Crystal & Symmetry & System & Method & Result \\
\hline
orthorhombic RbB$_2$PO$_6$ & Pna2$_1$ & no spin & r²SCAN & formation energy -2.52 eV/atom \\
orthorhombic sodium cobalt oxide & Pna2$_1$ & - & r2SCAN+U & magnetic moment 0.00 μB/atom \\